Simulation summary

orthorhombic K2 Li1 Sb1 (No. 63), neutral Vac_K defect, 32-atom cell, chemical potentials of the pure elements by PET-OMat-S (machine-learned potential) -> formation energy E_f 1.1 eV
rhombohedral Pd3 Pt1 Sr2 (No. 166), neutral Vac_Pd defect, 24-atom cell, chemical potentials of the pure elements by OFR2 (remark: doubtful: it includes the strain energy of another functional's geometry) -> formation energy E_f 1.8 eV
Ba2As (Fm-3m), neutral Ba vacancy, 24-atom cell, As-rich by r²SCAN -> formation energy E_f -0.9 eV
Cd3ZnO4 (Cmmm), neutral Zn vacancy, 32-atom cell, from the pure elements by PBEsol -> formation energy E_f 3.9 eV
Ag2ZnSnS2Te2 (Fmm2), neutral Sn-on-Te antisite, 32-atom cell, from the pure elements by PET-OMat-S (machine-learned potential) -> formation energy E_f 0.4 eV
Ge2SbS3 (P-1), neutral Ge vacancy (3-fold site), 36-atom cell, from the pure elements by PET-OMat-S (machine-learned potential) (remark: doubtful: it includes the strain energy of another functional's geometry) -> formation energy E_f 0.8 eV
Tl4ZrTe4 (C2/m), neutral Tl vacancy (5-fold site), 27-atom cell, from the pure elements by r²SCAN -> formation energy E_f 1.2 eV
tetragonal Co2 Ni1 W1 (No. 123), neutral Co_W defect, 32-atom cell, chemical potentials of the pure elements by PET-OMat-S (machine-learned potential) -> formation energy E_f 0.2 eV
orthorhombic Ni1 O2 Sb1 (No. 20), neutral Ni_Sb defect, 32-atom cell, chemical potentials of the pure elements by r2SCAN+rVV10 (remark: doubtful: it includes the strain energy of another functional's geometry) -> formation energy E_f 0.8 eV
monoclinic In1 N8 Sc6 Y1 (No. 12), neutral In_Sc defect (site 1 of 3), 32-atom cell, chemical potentials of the pure elements by HSE06 (remark: doubtful: it includes the strain energy of another functional's geometry) -> formation energy E_f 4.7 eV
orthorhombic Al3 B2 In3 N8 (No. 35), neutral Vac_N defect (site 4 of 4), 32-atom cell, chemical potentials of the pure elements by r²SCAN -> formation energy E_f 1.7 eV
rhombohedral Ni1 Sc2 Zn3 (No. 166), neutral Sc_Zn defect, 24-atom cell, chemical potentials of the pure elements by PBEsol -> formation energy E_f 0.8 eV
tetragonal Ga3 Rh4 Sn1 Sr2 (No. 115), neutral Sn_Rh defect (site 1 of 3), 30-atom cell, chemical potentials of the pure elements by PBEsol -> formation energy E_f 1.2 eV
triclinic O11 Sr4 Zr4 (No. 1), neutral Vac_Sr defect (site 1 of 4), 38-atom cell, chemical potentials of the pure elements by MACE-MPA-0+D3(BJ) (machine-learned potential) -> formation energy E_f 2.1 eV
tetragonal Ca1 Ge2 Pt4 (No. 136), neutral H_i defect, 28-atom cell, chemical potentials of the pure elements by r²SCAN -> formation energy E_f 0.5 eV
hexagonal Ga1 N2 P1 Zr4 (No. 187), neutral Ga_N defect, 32-atom cell, chemical potentials of the pure elements by LDA (remark: doubtful: it includes the strain energy of another functional's geometry) -> formation energy E_f 5.6 eV